Calculated properties

## Nb2 S5 Te3 W2 in Cm
r²SCAN+D3(BJ) results
remark: doubtful
density of states within about 0.4 eV of the Fermi level: 0.448 states/eV per atom

## Pb2 Pd1 in I4/mcm, Pb-site Ga, 1 in 16
DFT (PBE) results
density of states within about 0.4 eV of the Fermi level: 0.496 states/eV per atom

## Co7 Mn1 in R-3m
DFT (PBE) results
density of states within about 0.4 eV of the Fermi level: 1.338 states/eV per atom
spin polarisation near the Fermi level: -56.37 %
largest spin moment on one atom: 2.738 μB

## C2 Hg1 Tl2 in P-3m1, Hg-site Au, 25% Au
MS2 results
density of states within about 0.4 eV of the Fermi level: 0.511 states/eV per atom

## As1 I1 W1 in Pm
r²SCAN+D3(BJ) results
density of states within about 0.4 eV of the Fermi level: 0.444 states/eV per atom

## C1 Hf1 N2 Zr2 in P3m1, N-site S (next to 3 Hf and 3 Zr), 25% S
r²SCAN+rVV10 results
density of states within about 0.4 eV of the Fermi level: 0.330 states/eV per atom

## Co1 Fe2 Pd1 in P4/mmm, Co-site Cu, 25% Cu
r2SCAN meta-GGA results
density of states within about 0.4 eV of the Fermi level: 0.600 states/eV per atom
spin polarisation near the Fermi level: -55.95 %
net spin moment of the cell: 30.9 μB
largest spin moment on one atom: 3.142 μB

## Al3 Ga3 N5 P1 in P3m1, Al-site Mg (site 2 of 3), 1 in 9
optB88-vdW results
remark: doubtful: the cell isn't fully relaxed
density of states within about 0.4 eV of the Fermi level: 0.038 states/eV per atom